compound & symmetry & case & functional & remark & highest zone-center phonon [cm-1] \\
\hline
tetragonal Ni₂NbCd & #123 & in the unit cell of CdNbPt₂ & SevenNet-0 (machine-learned potential) & without LO-TO splitting & 216 \\
tetragonal SnAlNaS₄ & #82 & - & r²SCAN & without LO-TO splitting & 457 \\
trigonal Al₇Ag₂ & #162 & - & PBEsol & without LO-TO splitting & 310 \\
tetragonal AgAcOS & #129 & - & r²SCAN & without LO-TO splitting & 449 \\
rhombohedral ordered GaP₀.₅Sb₀.₅ & #160 & (0001) in-plane biaxial strain of -2.4% & MACE-MPA-0 (machine-learned potential) & without LO-TO splitting & 359 \\
rhombohedral AgFeSr₂O₆ & #148 & - & CHGNet 0.3.0 (machine-learned potential) & without LO-TO splitting & 626 \\
MgNb2Ir3 & P4/mmm & - & PET-OMAD-S (machine-learned potential) & without LO-TO splitting & 311 \\
monoclinic TiTaGe₂ & #10 & - & PET-OMat-S (machine-learned potential) & without LO-TO splitting & 285 \\
rhombohedral TeSeO₆ & #148 & - & PBEsol & without LO-TO splitting & 741 \\
tetragonal BiSeO & #139 & +1% [001] uniaxial strain & r²SCAN & without LO-TO splitting & 398 \\
In2Al2As3Bi & Amm2 & - & PET-OMAD-S (machine-learned potential) & without LO-TO splitting & 331 \\
rhombohedral Lu₂AsBi & #166 & in the unit cell of La₂AsBi & PBEsol & without LO-TO splitting & 115 \\
trigonal Lu₂BaSe₃ & #164 & - & r²SCAN & without LO-TO splitting & 184 \\
orthorhombic Au₂O₃ & #43 & - & PBEsol & without LO-TO splitting & 613 \\
tetragonal ordered In₀.₅Al₀.₅Sb₀.₂₅As₀.₇₅ & #115 & -1.5% [001] uniaxial strain & r²SCAN & without LO-TO splitting & 352 \\
kesterite ZnCu₂GeTe₄ & - & +1% [100] uniaxial strain & r²SCAN & without LO-TO splitting & 213 \\